Calculated properties

At the r2SCAN+rVV10 level, GeS (P4/nmm) shows a Bader volume averaged over Ge sites of 17.5 Å^3 and a Bader volume averaged over S sites of 23.8 Å^3. According to r2SCAN+U, NiPt3O6 (Cmmm) has a separation of the two highest valence bands in the VBM spin channel of 1.11 eV. At the r2SCAN meta-GGA level, NiCu2Au2 (C2/m) shows a Ni 3d projected DOS at the Fermi level (states/eV per Ni atom) of 1.01, a Cu 3d projected DOS at the Fermi level (states/eV per Cu atom) of 0.11 and an Au 5d projected DOS at the Fermi level (states/eV per Au atom) of 0.11. At the r2SCAN meta-GGA level, Y6Mg23Bi (Fm-3m) shows a theoretical fundamental gap including spin–orbit effects of 0.00 eV. At the r2SCAN+U level, RaCeCl4 (C2/c) shows a V/N of 31 Å3/atom. According to r2SCAN meta-GGA, BaCu2O4 (I41/a) has a bulk-to-shear modulus ratio of 3.63, a longitudinal sound velocity of 5.18 km/s, a transverse wave speed c_T of 2.33 km/s, a v_m of 2.62 km/s, a θ_D of 330 K and a minimum lattice contribution to the thermal conductivity of 0.98 W m⁻¹ K⁻¹. At the r2SCAN meta-GGA level, Y3AlTiS7 (P63) shows an E_f of -2.0 eV per atom. According to r2SCAN meta-GGA, Nb2BeGe (P21/m) has an Im ε_inter at ħω = 0.5 eV of 52, an Im ε_inter at ħω = 0.75 eV of 41, an Im ε_inter at ħω = 1 eV of 36, an Im ε_inter at ħω = 1.25 eV of 30, an Im ε_inter at ħω = 1.5 eV of 25 and an Im ε_inter at ħω = 2 eV of 20. According to r2SCAN shifted to the HSE06 gap, SrPbAc2O6 (R3) has a lowest photon energy with direct absorption coefficient α_dir ≥ 1 μm⁻¹ of 3.87 eV, a theoretical absorption onset energy minus bandgap of 0.42 eV, a lowest photon energy with direct absorption coefficient α_dir ≥ 10 μm⁻¹ of 4.13 eV, a 589 nm absorption coefficient due to k-conserving transitions of 0.00 per μm and a theoretical maximum power conversion efficiency of a 0.5 μm thick solar cell from direct absorption of 0.1 %. According to r2SCAN+U, NaV6O11 (Cmc21) has a valence band effective density of states N_v at 300 K of 2.5e+20 cm^-3, a separation of the two highest valence bands in the VBM spin channel of 0.00 eV and an energy distance to the opposite-spin VBM of 2.19 eV. According to r2SCAN+rVV10, Ba7In2SbN2 (Cmmm) has a DOS at E_F with SOC of 0.31 per eV per atom. According to r2SCAN+rVV10, Y7AuSe5 (Cmcm) has a plasma frequency of 2.78 eV, a root mean square (RMS) electron velocity on the Fermi surface of 3.75 ×10⁵ m/s, a ρλ of 25.5 ×10⁻¹⁶ Ω m², a minimum plasma frequency of 2.12 eV, a Drude plasma energy (maximum over directions) of 3.37 eV and a product of bulk resistivity and mean free path (ρ_0λ) along the optimal axis of 18.5 ×10⁻¹⁶ Ω m².